Computed values

Formula & Symmetry & Functional & Magnetic moment per atom [μ_B/atom] \\
\hline
Co$_{2}$O$_{3}$ & Pbcn & r2SCAN+U & 0.00 \\
NaTi5O4 & R3m & r2SCAN+rVV10 & 0.03 \\
InBrCl$_{2}$ & P4$_{2}$/mnm & r2SCAN+rVV10 & 0.00 \\
Nb$_{3}$Tl$_{5}$Se$_{6}$ & P31m & r2SCAN+rVV10 & 0.00 \\